DFT results

We ran CCSD(T)//ωB97X-D3(BJ) on the gas-phase DI channel e⁻ + ZrCl$_2$(NH$_2$) → 2e⁻ + ZrCl(NH$_2$)⁺ + Cl (remark: not checked against measurements) and found that its thermochemical threshold energy at 0 K is 12.03 eV.

We ran r2SCAN-D4//ωB97X-D3(BJ) on the gas-phase dissociative electron attachment e⁻ + Cu(acac)(PF3) → Cu(PF3)⁻ + acac (acac: acetylacetonato) (remark: not checked against measurements) and found that its thermochemical threshold energy at 0 K is 3.22 eV.

We ran ωB97M-V//ωB97X-D3(BJ) on the gas-phase dissociative electron attachment e⁻ + n-Si4H10 → SiH3SiH2SiH2SiH2⁻ + H (parent molecule: tetrasilane) (remark: not checked against measurements) and found that its thermochemical threshold energy at 0 K is 1.61 eV.

We ran ωB97M-V//ωB97X-D3(BJ) on the gas-phase ion-pair formation e⁻ + Zr(MeCp)(OMe) → Zr(MeCp)⁺ + OCH3⁻ + e⁻ (remark: not checked against measurements) and found that its thermochemical threshold energy at 0 K is 8.96 eV.

We ran B2GP-PLYP-D3(BJ)//ωB97X-D3(BJ) on the gas-phase dissociative ionization e⁻ + GaHMe → GaMe⁺ + H + 2 e⁻ (remark: not checked against measurements) and found that its thermochemical threshold energy at 0 K is 9.30 eV.

We ran ωB97M-V//ωB97X-D3(BJ) on the gas-phase dissociative electron attachment e⁻ + Me-amd → CH3NCCH3⁻ + NMe (parent molecule: the neutral radical of the N,N'-dimethylacetamidinato ligand) (remark: not checked against measurements) and found that its thermochemical threshold energy at 0 K is 2.84 eV.

When the gas-phase dissociative ionization e⁻ + SnMe(NMe2)3 → Sn(NMe2)3 + CH3⁺ + 2 e⁻ is calculated with ωB97M-V//ωB97X-D3(BJ) (remark: not checked against measurements), the thermochemical threshold energy at 0 K is 12.46 eV.

When the gas-phase ion-pair dissociation e⁻ + PtOF → PtF⁺ + O⁻ + e⁻ is calculated with r2SCAN-D4//ωB97X-D3(BJ) (remark: not checked against measurements; a ground state's spin is unsure), the thermochemical threshold energy at 0 K is 13.22 eV.

We ran B2GP-PLYP-D3(BJ)//ωB97X-D3(BJ) on the gas-phase dissociative electron attachment e⁻ + CuCp(N2) → Cu(N2)⁻ + Cp (remark: not checked against measurements) and found that its thermochemical threshold energy at 0 K is 2.49 eV.

When the gas-phase dissociative ionization e⁻ + TaO(OH)3 → TaO(OH)2 + OH⁺ + 2 e⁻ is calculated with B2GP-PLYP-D3(BJ)//ωB97X-D3(BJ) (remark: not checked against measurements), the thermochemical threshold energy at 0 K is 18.46 eV.

When the gas-phase DI channel e⁻ + BCl$_2$(PH$_3$) → 2e⁻ + BCl(PH$_3$)⁺ + Cl is calculated with PBE0-D3(BJ)//ωB97X-D3(BJ) (remark: not checked against measurements), the thermochemical threshold energy at 0 K is 11.38 eV.

We ran ωB97M-V//ωB97X-D3(BJ) on the gas-phase dissociative electron attachment e⁻ + In(NMe2)2 → In(NMe2)⁻ + NMe2 (remark: not checked against measurements) and found that its thermochemical threshold energy at 0 K is 0.47 eV.